Calculated properties

Y6GaSe2S3 [C2/m]
functional: r2SCAN meta-GGA
unscreened plasma energy of free electrons: 4.04 eV
least unscreened plasma energy over polarisations: 3.90 eV
lowest plasmon: 16.99 eV
sunlight absorbed by an opaque piece: 54 %
daylight through a 10 nm film: 51 %
width of hyperbolic range: 0.00 eV

LuHfH4 [P4/mmm, tetragonal]
functional: r2SCAN meta-GGA
unscreened plasma energy of free electrons: 3.94 eV
least unscreened plasma energy over polarisations: 2.38 eV
lowest plasmon: 19.22 eV
sunlight absorbed by an opaque piece: 52 %
daylight through a 10 nm film: 40 %
width of hyperbolic range: 0.08 eV

TiPd4Al5 [P4/mmm, tetragonal]
functional: r2SCAN meta-GGA
unscreened plasma energy of free electrons: 5.21 eV
least unscreened plasma energy over polarisations: 4.88 eV
lowest plasmon: 17.77 eV
plasmonic quality −ε1/ε2 at 633 nm: 0.62
sunlight absorbed by an opaque piece: 36 %
daylight through a 10 nm film: 39 %

Sc2C [P-31m]
functional: r2SCAN meta-GGA
unscreened plasma energy of free electrons: 1.92 eV
least unscreened plasma energy over polarisations: 1.76 eV
lowest plasmon: 15.21 eV
sunlight absorbed by an opaque piece: 57 %
daylight through a 10 nm film: 40 %
width of hyperbolic range: 0.00 eV

Mg7Pd2Ag [P3m1, trigonal]
functional: r2SCAN meta-GGA
unscreened plasma energy of free electrons: 6.16 eV
least unscreened plasma energy over polarisations: 5.60 eV
lowest plasmon: 8.79 eV
plasmonic quality −ε1/ε2 at 633 nm: 2.9
sunlight absorbed by an opaque piece: 18 %
daylight through a 10 nm film: 43 %

Pd8GeP2 [C2/m, monoclinic]
functional: r2SCAN meta-GGA
unscreened plasma energy of free electrons: 4.32 eV
least unscreened plasma energy over polarisations: 3.50 eV
lowest plasmon: 16.60 eV
plasmonic quality −ε1/ε2 at 633 nm: 0.10
sunlight absorbed by an opaque piece: 42 %
daylight through a 10 nm film: 27 %

VNi6Cu2 [P-62m, hexagonal]
functional: r2SCAN meta-GGA
unscreened plasma energy of free electrons: 3.99 eV
least unscreened plasma energy over polarisations: 2.19 eV
lowest plasmon: 11.01 eV
plasmonic quality −ε1/ε2 at 633 nm: 0.24
sunlight absorbed by an opaque piece: 32 %
daylight through a 10 nm film: 15 %

La4Cu3O4Se4 [I-42m, tetragonal]
functional: r2SCAN meta-GGA
unscreened plasma energy of free electrons: 1.56 eV
least unscreened plasma energy over polarisations: 0.84 eV
lowest plasmon: 0.83 eV
width of clear window above plasmon: 0.94 eV
sunlight absorbed by an opaque piece: 78 %
daylight through a 10 nm film: 85 %